crystal, space group, system, functional, surface energy γ [J m-2]
Mg-Hf-Pt compound Mg2Hf2Pt3, "R-3m, rhombohedral", "(10-11) face, 3.9 Å thick film", DFT (PBEsol), 1.81